Simulation summary

According to HSE06+SOC, electrons as charge carriers in HgCd2Se2S (#36) has a Seebeck coefficient at 900 K (doping 1e+18 per cm³) of -353 μV/K and a Seebeck coefficient at 900 K (doping 1e+19 per cm³) of -172 μV/K.

According to r2SCAN+SOC, electrons as charge carriers in ammonium beryllium phosphate (NH4BePO4) (#33) has a Seebeck coefficient at 900 K (doping 1e+18 per cm³) of -558 μV/K, a Seebeck coefficient at 900 K (doping 1e+19 per cm³) of -360 μV/K and a Seebeck coefficient at 900 K (doping 1e+20 per cm³) of -175 μV/K.

At the HSE06+SOC level, electrons as charge carriers in Ge2TeS2 (#9) shows a Seebeck coefficient at 900 K (doping 1e+18 per cm³) of -724 μV/K, a Seebeck coefficient at 900 K (doping 1e+19 per cm³) of -526 μV/K, a Seebeck coefficient at 900 K (doping 1e+20 per cm³) of -329 μV/K and a Seebeck coefficient at 900 K (doping 1e+21 per cm³) of -140 μV/K.

At the HSE06+SOC level, electrons as charge carriers in barium antimonate (BaSb2O6) (#162) shows a Seebeck coefficient at 900 K (doping 1e+18 per cm³) of -531 μV/K, a Seebeck coefficient at 900 K (doping 1e+19 per cm³) of -335 μV/K and a Seebeck coefficient at 900 K (doping 1e+20 per cm³) of -154 μV/K.

According to HSE06+SOC, hole-type charge carriers in barium hexafluorohafnate (BaHfF6) (#67) has a Seebeck coefficient at 900 K (doping 1e+18 per cm³) of 841 μV/K, a Seebeck coefficient at 900 K (doping 1e+19 per cm³) of 643 μV/K, a Seebeck coefficient at 900 K (doping 1e+20 per cm³) of 445 μV/K and a Seebeck coefficient at 900 K (doping 1e+21 per cm³) of 251 μV/K.

At the r2SCAN+SOC level, electrons as charge carriers in N-niobia shows a Seebeck coefficient at 900 K (doping 1e+18 per cm³) of -594 μV/K, a Seebeck coefficient at 900 K (doping 1e+19 per cm³) of -396 μV/K, a Seebeck coefficient at 900 K (doping 1e+20 per cm³) of -203 μV/K and a Seebeck coefficient at 900 K (doping 1e+21 per cm³) of -48 μV/K.

At the r2SCAN+SOC level, electrons as charge carriers in davanite (K2TiSi6O15) (remark: The electrons are so heavy that they may hop rather than move in bands, which the calculation assumes) shows a Seebeck coefficient at 900 K (doping 1e+18 per cm³) of -817 μV/K, a Seebeck coefficient at 900 K (doping 1e+19 per cm³) of -619 μV/K, a Seebeck coefficient at 900 K (doping 1e+20 per cm³) of -420 μV/K and a Seebeck coefficient at 900 K (doping 1e+21 per cm³) of -220 μV/K.

At the r2SCAN+SOC level, electrons as charge carriers in germanium monosulfide (GeS) (#11) (remark: The undoped crystal's own electrons and holes change the coefficient by 10 μV/K or more up to 10¹⁹ per cm³ at 600 K and up to 10¹⁹ at 900 K, and the second set's often at heavier doping and lower temperature too. Those values hang on the gap, and on giving electrons and holes the same relaxation time. r2SCAN usually makes a gap too narrow. HSE06 gives these bands a gap of 0.47 eV) shows a Seebeck coefficient at 900 K (doping 1e+18 per cm³) of -22 μV/K, a Seebeck coefficient at 900 K (doping 1e+19 per cm³) of -143 μV/K and a Seebeck coefficient at 900 K (doping 1e+20 per cm³) of -128 μV/K.

According to r2SCAN+SOC, hole-type charge carriers in C12H12CdCl2N2O2 (#2) has a Seebeck coefficient at 900 K (doping 1e+18 per cm³) of 770 μV/K, a Seebeck coefficient at 900 K (doping 1e+19 per cm³) of 572 μV/K, a Seebeck coefficient at 900 K (doping 1e+20 per cm³) of 373 μV/K and a Seebeck coefficient at 900 K (doping 1e+21 per cm³) of 173 μV/K.

At the HSE06+SOC level, hole-type charge carriers in potassium tetrafluoropalladate(II) (K2PdF4) (#12) (remark: The holes are so heavy that they may hop rather than move in bands, which the calculation assumes) shows a Seebeck coefficient at 900 K (doping 1e+18 per cm³) of 849 μV/K, a Seebeck coefficient at 900 K (doping 1e+19 per cm³) of 650 μV/K, a Seebeck coefficient at 900 K (doping 1e+20 per cm³) of 452 μV/K and a Seebeck coefficient at 900 K (doping 1e+21 per cm³) of 251 μV/K.

At the r2SCAN+SOC level, holes in CaCO3-IIIb (P-1) shows a Seebeck coefficient at 900 K (doping 1e+18 per cm³) of 797 μV/K, a Seebeck coefficient at 900 K (doping 1e+19 per cm³) of 599 μV/K, a Seebeck coefficient at 900 K (doping 1e+20 per cm³) of 401 μV/K and a Seebeck coefficient at 900 K (doping 1e+21 per cm³) of 203 μV/K.

According to r2SCAN+SOC, hole-type charge carriers in Sc4Se5S (#12) (remark: The undoped crystal's own electrons and holes change the coefficient by 10 μV/K or more up to 10²⁰ per cm³ at 300 K, up to 10²⁰ at 600 K and up to 10²¹ at 900 K, and the second set's often at heavier doping and lower temperature too. Those values, of which some even have their sign reversed, hang on the overlap, and on giving electrons and holes the same relaxation time. r2SCAN can close a real gap. HSE06 gives these bands a gap of 0.40 eV) has a Seebeck coefficient at 900 K (doping 1e+18 per cm³) of -26 μV/K, a Seebeck coefficient at 900 K (doping 1e+19 per cm³) of -23 μV/K, a Seebeck coefficient at 900 K (doping 1e+20 per cm³) of 11 μV/K and a Seebeck coefficient at 900 K (doping 1e+21 per cm³) of 89 μV/K.